With DFT-r2SCAN, we obtain for an ordered substitutional alloy with In occupying 1/16 of the Ge sites in Ge [Fd-3m, No. 227] (Ge15In (F-43m), uncharged cell, stretched in the [111] direction with all other strains free to relax) a transverse strain (perpendicular to the load and to [1-10], at 1% tensile strain) of -0.2 %, a transverse strain (perpendicular to the load and to [1-10], at 2.5% tensile strain) of -0.5 %, a transverse strain (perpendicular to the load and to [1-10], at 5% tensile strain) of -0.9 %, a transverse strain (perpendicular to the load and to [1-10], at 7.5% tensile strain) of -1.3 %, a transverse strain (perpendicular to the load and to [1-10], at 10% tensile strain) of -1.5 % and a transverse strain (perpendicular to the load and to [1-10], at 12.5% tensile strain) of -1.8 %. With DFT-r2SCAN, we obtain for TaAl3 [I4/mmm] (D022 structure, in compression along [110], other stresses relaxed) (remark: past the first instability in r2SCAN) a transverse strain (perpendicular to the load and to [001], at 14% compressive strain) of 1.2 %, a transverse strain (perpendicular to the load and to [001], at 16% compressive strain) of 1.5 %, a transverse strain (perpendicular to the load and to [001], at 18% compressive strain) of 1.6 %, a transverse strain (perpendicular to the load and to [001], at 20% compressive strain) of 1.9 %, a transverse strain (perpendicular to the load and to [001], at 22% compressive strain) of 2.0 % and a transverse strain (perpendicular to the load and to [001], at 24% compressive strain) of 2.2 %. Calculations on cubic BAs [F-43m, No. 216] (under [100] uniaxial compressive stress) with DFT-r2SCAN yield a transverse strain (perpendicular to the load and to [010], at 24% compressive strain) of 9.1 %, a transverse strain (perpendicular to the load and to [010], at 26% compressive strain) of 10.3 %, a transverse strain (perpendicular to the load and to [010], at 28% compressive strain) of 11.5 % and a transverse strain (perpendicular to the load and to [010], at 30% compressive strain) of 12.7 %. With DFT-r2SCAN, we obtain for cubic Al3Sc [Pm-3m, No. 221] (L12 phase, under P = −2 GPa, tensile loading along [100], remaining stress components relaxed, stress and strain referred to the hydrostatic state) a transverse strain (along [010], at 1% tensile strain) of -0.1 %, a transverse strain (along [010], at 2.5% tensile strain) of -0.3 %, a transverse strain (along [010], at 5% tensile strain) of -0.6 %, a transverse strain (along [010], at 7.5% tensile strain) of -0.9 % and a transverse strain (along [010], at 10% tensile strain) of -1.2 %. With DFT-r2SCAN, we obtain for tetragonal ZrO2 [P4_2/nmc, No. 137] (tetragonal phase, tensile loading in the [100] direction, all other stress components relaxed) a transverse strain (perpendicular to the load and to [010], at 1% tensile strain) of -0.1 %. With DFT-r2SCAN, we obtain for cubic ZrN [Fm-3m, No. 225] (tensile axis [111], superimposed isotropic tension held at 2 GPa, remaining stresses relaxed, with the hydrostatically expanded crystal as the stress and strain reference) a transverse strain (perpendicular to the load and to [1-10], at 15% tensile strain) of -3.1 % and a transverse strain (perpendicular to the load and to [1-10], at 17.5% tensile strain) of -3.4 %. With DFT-r2SCAN, we obtain for NbN [Fm-3m] (under a constant hydrostatic tension of 2 GPa, in tension along [111], other stresses relaxed, stress and strain counted from the hydrostatic state) (remark: in r2SCAN the structure is unstable, or nearly so, even before it's strained) a transverse strain (along [1-10], at 30% tensile strain) of -7.7 %, a transverse strain (along [1-10], at 32.5% tensile strain) of -8.0 %, a transverse strain (along [1-10], at 35% tensile strain) of -8.2 %, a transverse strain (along [1-10], at 37.5% tensile strain) of -8.3 %, a transverse strain (along [1-10], at 40% tensile strain) of -8.4 % and a transverse strain (along [1-10], at 42.5% tensile strain) of -8.4 %. With DFT-r2SCAN, we obtain for hexagonal ZnO [P6_3mc, No. 186] (wurtzite-type, stretched along [2-1-13] with transverse and shear stresses relaxed to zero) a transverse strain (perpendicular to the load and to [01-10], at 1% tensile strain) of -0.4 %, a transverse strain (perpendicular to the load and to [01-10], at 2.5% tensile strain) of -1.1 %, a transverse strain (perpendicular to the load and to [01-10], at 5% tensile strain) of -2.3 %, a transverse strain (perpendicular to the load and to [01-10], at 7.5% tensile strain) of -3.6 %, a transverse strain (perpendicular to the load and to [01-10], at 10% tensile strain) of -5.1 % and a transverse strain (perpendicular to the load and to [01-10], at 12.5% tensile strain) of -6.7 %. Calculations on an ordered substitutional alloy with Ti occupying 1/16 of the W sites in W [Im-3m, No. 229] (charge-neutral W15Ti cell with Pm-3m symmetry, uniaxial tensile loading along [100], all other stress components relaxed to zero) with DFT-r2SCAN yield a transverse strain (perpendicular to the load and to [010], at 15% tensile strain) of -4.2 %, a transverse strain (perpendicular to the load and to [010], at 16.4% tensile strain) of -4.7 %, a transverse strain (perpendicular to the load and to [010], at 17.5% tensile strain) of -5.0 %, a transverse strain (perpendicular to the load and to [010], at 18.8% tensile strain) of -5.5 % and a transverse strain (perpendicular to the load and to [010], at 20% tensile strain) of -6.0 %. With DFT-r2SCAN, we obtain for cubic GaN [F-43m, No. 216] (under uniaxial tension along [110], all other stress components relaxed) a transverse strain (along [001], at 15% tensile strain) of -9.9 %, a transverse strain (along [001], at 17.5% tensile strain) of -11.7 %, a transverse strain (along [001], at 20% tensile strain) of -13.6 %, a transverse strain (along [001], at 22.5% tensile strain) of -15.4 %, a transverse strain (along [001], at 25% tensile strain) of -17.2 % and a transverse strain (along [001], at 27.5% tensile strain) of -19.0 %. With DFT-PBEsol, we obtain for cubic Fe [Im-3m, No. 229] (under uniaxial tension along [110], all other stress components relaxed) (remark: past the first instability in PBEsol) a transverse strain (along [001], at 30% tensile strain) of -8.4 %, a transverse strain (along [001], at 32.5% tensile strain) of -8.8 %, a transverse strain (along [001], at 35% tensile strain) of -9.1 %, a transverse strain (along [001], at 37.5% tensile strain) of -9.4 % and a transverse strain (along [001], at 40% tensile strain) of -9.7 %. With DFT-r2SCAN, we obtain for cubic Ag [Fm-3m, No. 225] (under uniaxial tension along [100], all other stress components relaxed) (remark: past the first instability in r2SCAN) a transverse strain (perpendicular to the load and to [010], at 27.5% tensile strain) of -6.1 %, a transverse strain (perpendicular to the load and to [010], at 30% tensile strain) of -6.2 %, a transverse strain (perpendicular to the load and to [010], at 32.5% tensile strain) of -6.4 %, a transverse strain (perpendicular to the load and to [010], at 35% tensile strain) of -6.6 %, a transverse strain (perpendicular to the load and to [010], at 37.5% tensile strain) of -6.7 % and a transverse strain (perpendicular to the load and to [010], at 40% tensile strain) of -6.8 %. With DFT-r2SCAN, we obtain for cubic CaO [Fm-3m, No. 225] (under uniaxial tension along [111], all other stress components relaxed) a transverse strain (perpendicular to the load and to [1-10], at 15% tensile strain) of -1.8 % and a transverse strain (perpendicular to the load and to [1-10], at 17.5% tensile strain) of -1.9 %. With DFT-PBEsol, we obtain for cubic Ni [Fm-3m, No. 225] (under uniaxial tension along [111], all other stress components relaxed) (remark: past the first instability in PBEsol) a transverse strain (along [1-10], at 30% tensile strain) of -3.3 %. With DFT-r2SCAN, we obtain for cubic HfC [Fm-3m, No. 225] (under uniaxial tension along [111], all other stress components relaxed) (remark: past the first instability in r2SCAN) a transverse strain (along [1-10], at 17.5% tensile strain) of -2.3 %, a transverse strain (along [1-10], at 20% tensile strain) of -2.6 %, a transverse strain (along [1-10], at 22.5% tensile strain) of -2.9 %, a transverse strain (along [1-10], at 25% tensile strain) of -3.2 %, a transverse strain (along [1-10], at 27.5% tensile strain) of -3.4 % and a transverse strain (along [1-10], at 30% tensile strain) of -3.7 %. Calculations on an ordered substitutional alloy with Ni occupying 1/16 of the Ru sites in Ru [P6_3/mmc, No. 194] (Ru15Ni (P-6m2), uncharged cell, stretched in the [0001] direction with all other strains free to relax) with DFT-r2SCAN (remark: run without spin, though a magnetic state lies lower at the highest stress) yield a transverse strain (along [2-1-10], at 10.8% tensile strain) of -2.0 %, a transverse strain (along [2-1-10], at 12.5% tensile strain) of -2.4 % and a transverse strain (along [2-1-10], at 15% tensile strain) of -2.8 %. With DFT-r2SCAN, we obtain for cubic RuSi [Pm-3m, No. 221] (under [111] uniaxial compressive stress) a transverse strain (along [1-10], at 0.8% compressive strain) of 0.3 %, a transverse strain (along [1-10], at 2% compressive strain) of 0.8 %, a transverse strain (along [1-10], at 4% compressive strain) of 1.6 %, a transverse strain (along [1-10], at 6% compressive strain) of 2.3 %, a transverse strain (along [1-10], at 8% compressive strain) of 3.0 % and a transverse strain (along [1-10], at 10% compressive strain) of 3.7 %. Calculations on GaSb [F-43m] (in tension along [100], other stresses relaxed) with DFT-r2SCAN yield a transverse strain (perpendicular to the load and to [010], at 15% tensile strain) of -3.2 %, a transverse strain (perpendicular to the load and to [010], at 17.5% tensile strain) of -3.5 %, a transverse strain (perpendicular to the load and to [010], at 20% tensile strain) of -3.8 %, a transverse strain (perpendicular to the load and to [010], at 22.5% tensile strain) of -4.3 %, a transverse strain (perpendicular to the load and to [010], at 25% tensile strain) of -4.8 % and a transverse strain (perpendicular to the load and to [010], at 27.5% tensile strain) of -5.2 %. With DFT-PBEsol, we obtain for cubic Co [Fm-3m, No. 225] (under uniaxial tension along [100], all other stress components relaxed) (remark: past the first instability in PBEsol) a transverse strain (perpendicular to the load and to [010], at 30% tensile strain) of -5.8 %, a transverse strain (perpendicular to the load and to [010], at 32.5% tensile strain) of -6.1 %, a transverse strain (perpendicular to the load and to [010], at 35% tensile strain) of -6.4 %, a transverse strain (perpendicular to the load and to [010], at 37.5% tensile strain) of -6.6 %, a transverse strain (perpendicular to the load and to [010], at 40% tensile strain) of -6.7 % and a transverse strain (perpendicular to the load and to [010], at 42.5% tensile strain) of -6.9 %. With DFT-r2SCAN, we obtain for cubic PtAl2 [Fm-3m, No. 225] (CaF2-type, uniaxial tensile stress along [100] superimposed on a fixed hydrostatic pressure of 4 GPa, other stresses relaxed, stress and strain measured from the pressurized state) (remark: past the first instability in r2SCAN) a transverse strain (along [010], at 40% tensile strain) of -11.4 %, a transverse strain (along [010], at 42.5% tensile strain) of -11.7 %, a transverse strain (along [010], at 45% tensile strain) of -12.0 %, a transverse strain (along [010], at 47.5% tensile strain) of -12.4 %, a transverse strain (along [010], at 50% tensile strain) of -12.7 % and a transverse strain (along [010], at 52.5% tensile strain) of -13.0 %. With DFT-r2SCAN, we obtain for cubic CeO2 [Fm-3m, No. 225] (CaF2-type, under uniaxial tensile stress along [100]) (remark: run without spin, though a magnetic state lies lower at the highest stress; past the first instability in r2SCAN) a transverse strain (along [010], at 7.5% tensile strain) of -1.5 %, a transverse strain (along [010], at 10% tensile strain) of -1.9 %, a transverse strain (along [010], at 12.5% tensile strain) of -2.3 %, a transverse strain (along [010], at 15% tensile strain) of -2.6 %, a transverse strain (along [010], at 17.5% tensile strain) of -2.8 % and a transverse strain (along [010], at 20% tensile strain) of -3.0 %. Calculations on BaZrO3 [Pm-3m] (cubic perovskite structure, in tension along [111], other stresses relaxed) with DFT-r2SCAN yield a transverse strain (perpendicular to the load and to [1-10], at 1% tensile strain) of -0.3 %, a transverse strain (perpendicular to the load and to [1-10], at 2.5% tensile strain) of -0.7 % and a transverse strain (perpendicular to the load and to [1-10], at 5% tensile strain) of -1.3 %. Calculations on cubic SiC [F-43m, No. 216] (uniaxial tension along [100] superimposed on a constant hydrostatic pressure of 4 GPa, other stress components relaxed, stress and strain relative to the hydrostatic state) with DFT-r2SCAN yield a transverse strain (perpendicular to the load and to [010], at 15% tensile strain) of -2.4 %, a transverse strain (perpendicular to the load and to [010], at 17.5% tensile strain) of -2.5 %, a transverse strain (perpendicular to the load and to [010], at 20% tensile strain) of -2.6 %, a transverse strain (perpendicular to the load and to [010], at 22.5% tensile strain) of -2.6 %, a transverse strain (perpendicular to the load and to [010], at 25% tensile strain) of -2.5 % and a transverse strain (perpendicular to the load and to [010], at 27.5% tensile strain) of -2.4 %. Calculations on hexagonal CrSi2 [P6_222, No. 180] (C40 structure, uniaxial tension along [10-10], all other stress components relaxed) with DFT-r2SCAN yield a transverse strain (along [-12-10], at 1% tensile strain) of -0.1 %, a transverse strain (along [-12-10], at 2.5% tensile strain) of -0.3 %, a transverse strain (along [-12-10], at 5% tensile strain) of -0.6 %, a transverse strain (along [-12-10], at 7.5% tensile strain) of -0.9 %, a transverse strain (along [-12-10], at 10% tensile strain) of -1.3 % and a transverse strain (along [-12-10], at 12.5% tensile strain) of -1.6 %. Calculations on tetragonal BaTiO3 [P4mm, No. 99] (tetragonal perovskite, uniaxial tension along [111], other stresses relaxed) with DFT-r2SCAN (remark: in r2SCAN the structure is unstable, or nearly so, even before it's strained) yield a transverse strain (along [1-10], at 1% tensile strain) of 1.1 %, a transverse strain (along [1-10], at 1.38% tensile strain) of 1.1 %, a transverse strain (along [1-10], at 1.75% tensile strain) of 1.0 %, a transverse strain (along [1-10], at 2.5% tensile strain) of 1.0 %, a transverse strain (along [1-10], at 5% tensile strain) of 0.9 % and a transverse strain (along [1-10], at 7.5% tensile strain) of 1.0 %. Calculations on cubic InAs [F-43m, No. 216] (tensile axis [111], superimposed isotropic tension held at 2 GPa, remaining stresses relaxed, with the hydrostatically expanded crystal as the stress and strain reference) with DFT-r2SCAN yield a transverse strain (along [1-10], at 14.1% tensile strain) of -1.4 %, a transverse strain (along [1-10], at 15% tensile strain) of -1.4 %, a transverse strain (along [1-10], at 16.2% tensile strain) of -1.3 % and a transverse strain (along [1-10], at 17.5% tensile strain) of -1.3 %. Calculations on cubic FeAl [Pm-3m, No. 221] (under uniaxial tension along [100], all other stress components relaxed) with DFT-r2SCAN (remark: a lower, probably false magnetic state was set aside; run without spin, though a magnetic state lies lower at the highest stress; past the first instability in r2SCAN) yield a transverse strain (along [010], at 7.5% tensile strain) of -2.3 %, a transverse strain (along [010], at 10% tensile strain) of -3.0 %, a transverse strain (along [010], at 12.5% tensile strain) of -3.6 %, a transverse strain (along [010], at 15% tensile strain) of -4.2 %, a transverse strain (along [010], at 17.5% tensile strain) of -4.8 % and a transverse strain (along [010], at 20% tensile strain) of -5.7 %. Calculations on cubic NaCl [Fm-3m, No. 225] (under uniaxial tension along [111], all other stress components relaxed) with DFT-r2SCAN (remark: past the first instability in r2SCAN) yield a transverse strain (along [1-10], at 52.5% tensile strain) of 0.4 %, a transverse strain (along [1-10], at 55% tensile strain) of 1.1 %, a transverse strain (along [1-10], at 57.5% tensile strain) of 1.8 % and a transverse strain (along [1-10], at 60% tensile strain) of 2.7 %. Calculations on orthorhombic NiGe [Pnma, No. 62] (structure type MnP, lattice parameters b < a < c, [010] tensile test under uniaxial stress conditions) with DFT-r2SCAN yield a transverse strain (along [100], at 1% tensile strain) of -0.4 %, a transverse strain (along [100], at 2.5% tensile strain) of -1.1 %, a transverse strain (along [100], at 5% tensile strain) of -2.3 %, a transverse strain (along [100], at 7.5% tensile strain) of -3.3 %, a transverse strain (along [100], at 8.8% tensile strain) of -3.7 % and a transverse strain (along [100], at 10% tensile strain) of -4.1 %. With DFT-r2SCAN, we obtain for hexagonal TiSi2 [P6_222, No. 180] (C40 structure, uniaxial tension along [10-10], all other stress components relaxed) a transverse strain (perpendicular to the load and to [-12-10], at 1% tensile strain) of -0.1 %, a transverse strain (perpendicular to the load and to [-12-10], at 2.5% tensile strain) of -0.2 %, a transverse strain (perpendicular to the load and to [-12-10], at 5% tensile strain) of -0.4 %, a transverse strain (perpendicular to the load and to [-12-10], at 7.5% tensile strain) of -0.7 %, a transverse strain (perpendicular to the load and to [-12-10], at 10% tensile strain) of -0.9 % and a transverse strain (perpendicular to the load and to [-12-10], at 12.5% tensile strain) of -1.3 %. With DFT-r2SCAN, we obtain for an ordered substitutional alloy with B occupying 1/8 of the Al sites in AlN [P6_3mc, No. 186] (wurtzite, charge-neutral Al7BN8 supercell, space group P3m1, uniaxial tension along [0001], other stress components relaxed) (remark: the structure may change to another form before the highest stress) a transverse strain (perpendicular to the load and to [2-1-10], at 19.1% tensile strain) of -1.8 %, a transverse strain (perpendicular to the load and to [2-1-10], at 20.3% tensile strain) of -1.7 % and a transverse strain (perpendicular to the load and to [2-1-10], at 21.6% tensile strain) of -1.6 %. Calculations on BeTe [F-43m] (in tension along [110], other stresses relaxed) with DFT-r2SCAN yield a transverse strain (perpendicular to the load and to [001], at 1% tensile strain) of 0.0 %, a transverse strain (perpendicular to the load and to [001], at 2.5% tensile strain) of -0.1 %, a transverse strain (perpendicular to the load and to [001], at 5% tensile strain) of -0.1 %, a transverse strain (perpendicular to the load and to [001], at 7.5% tensile strain) of -0.2 %, a transverse strain (perpendicular to the load and to [001], at 10% tensile strain) of -0.2 % and a transverse strain (perpendicular to the load and to [001], at 12.5% tensile strain) of -0.2 %.